With LAK on r2SCAN geometries, we obtain for an O atom (bonded to 2 Ga and 2 Zn; 3.21 Å from the defect) at an O vacancy holding one H (charge +1; as H on metal; the missing O was bonded to 2 In and 2 Zn; nearest metals Zn at 1.8 Å, Zn at 1.8 Å, In at 2.6 Å, In at 2.7 Å and Ga at 2.8 Å) in a-InGaZnO₄ (cooling rate 270 K/ps) (remark: such values missed their lab check; a learned potential made the glass) a C_Q(¹⁷O) of -2.19 MHz.